First-principles data

monoclinic HfO₂ (P2₁/c), Sr_Hf center, μ_tot(q = 0) = 0 μB, μ_tot(q = -1) = 1 μB, q = -1 in a metastable atomic configuration by DD-r²SCAN (remark: one charge is never the lowest (negative U); the carrier changes its orbital on the way; one vibration describes it poorly; the host also self-traps holes; from an extrapolated curve; such barriers missed their lab check, and real ones can be far lower) -> classical barrier to hole trapping by the defect in charge state -1, from configuration-coordinate curves 0.50 eV, hole capture barrier from Marcus theory (initial charge state -1) 0.18 eV
beta-Si₃N₄, V_Si-V_N associate, N site type: 3 × Si at mean 1.73 Å, spin polarization 1 μB at q = -2 and 0 μB at q = -3 by DFT (r2SCAN) (remark: one charge is never the lowest (negative U); from an extrapolated curve; such barriers missed their lab check, and real ones can be far lower) -> classical barrier to hole trapping by the defect in charge state -3, from configuration-coordinate curves 1.24 eV